Simulation summary

Within PBE+D3(BJ), a neutral missing Al atom (v_Al) (site 2 of 2) in Al3Sn [I4/mmm] (periodic cell with 32 atoms) (remark: doubtful) is found to have an average DOS within approximately ±0.4 eV of the Fermi level of 0.486 states/eV per atom. Within r2SCAN, a Ru2ZnGe(110) slab [P4/mmm] (t_film = 4.2 Å) is found to have a work function of 4.72 eV. Within MACE-MPA-0 (machine-learned potential), ZrSnO4 [I4_1/a] (remark: doubtful: the cell and its end members may not have kept one structure) is found to have an enthalpy of mixing ΔH_mix from the P42/nmc end members SnO2 and ZrO2 of -16.03 meV/atom. Within r2SCAN, a neutral Ga-on-As antisite (site 3 of 3) in In2Ga2As3Sb [Pm] (32-atom cell) is found to have a mean outward relaxation of the nearest neighbours around the defect of -0.058 Å and a largest displacement magnitude among host-lattice atoms of 0.075 Å. Within PBE, a Ga2AlAs3(11-20) slab [P3m1] (t_film = 8.1 Å) is found to have an average nearest-neighbour interatomic distance of 2.472 Å, a z_max − z_min of the slab's atomic positions of 6.641 Å and a minimum interatomic distance of 2.450 Å. a thortveitite-type indium digermanate(110) slab (t_film = 15.7 Å) was studied in r2SCAN, where its E_surf equals 1.00 J m⁻². Neutral Kr in an interstitial position (Kr_i) in Sn2Si3C4Ge [Cm] (periodic cell with 30 atoms) was studied in r2SCAN+rVV10+SOC, where its average DOS within approximately ±0.4 eV of the Fermi level equals 0.106 states/eV per atom. Al replacing C (Al_C) in SiCO4 [C222_1] (1/4 substitution) was studied in RPBE, where its theoretical largest spacing between adjacent energy levels near the Fermi level equals 6.538 eV and its theoretical energy of the lowest unoccupied state relative to the highest occupied state equals 0.000 eV.